DFT results

According to DFT (r2SCAN), the CaMgGe (112) surface in No. 62 has a surface energy of 0.92 J m⁻².
At the DFT (r2SCAN) level, the Y2Ir2Ge (11-1) surface in No. 15 shows a surface energy of 1.28 J m⁻².
At the DFT (r2SCAN) level, the Nb2AlB6 (0001) surface in No. 191 shows a surface energy of 1.34 J m⁻².
According to r²SCAN+rVV10, the (110) surface of Mg2InSbN4 in Pc (remark: may be polar) has a surface energy of 1.64 J m⁻².
According to r²SCAN+U, the (10-17) surface of Ni2FeSbO6 in R3 (remark: may be polar) has a surface energy of 1.50 J m⁻².
According to DFT (r2SCAN), the Sr2La2MgTi3O12 (111) surface in No. 1 has a surface energy of 1.33 J m⁻².
According to DFT (r2SCAN), the CaB4S7 (101) surface in No. 31 (remark: may be polar) has a surface energy of 0.49 J m⁻².
At the DFT (r2SCAN) level, the Ni3Zn (213) surface in No. 139 shows a surface energy of 2.08 J m⁻².
According to DFT (r2SCAN), the Be15Sn16BP32 (110) surface in No. 81 has a surface energy of 0.93 J m⁻².
At the r²SCAN+U level, the MgMnSi2O6 (110) surface in No. 15 shows a surface energy of 0.87 J m⁻².
At the DFT (r2SCAN) level, the Fe3NiSi (211) surface in No. 198 shows a surface energy of 2.31 J m⁻².
At the DFT (r2SCAN) level, the PrAg2Al3 (11-21) surface in No. 191 shows a surface energy of 1.18 J m⁻².